We ran LDA on r²SCAN+rVV10 geometries on a slab model of the orthorhombic Pca21 HfO<sub>2</sub> (001) surface (free-standing, 6 cation layers) (polar axis c, 1×2 cell, with 2 × (OH⁻ added on the positive face and H⁺ added on the negative face), doped with 1 Be for Hf and 1 O vacancy per 52 Å² cell, dopants in the outermost cation layer at the polarization's positive face) (remark: not checked against measurements; includes a lasting rearrangement of the host) and found that its solution energy (taking up wurtzite BeO and giving off monoclinic HfO2) is 0.968 eV per Be.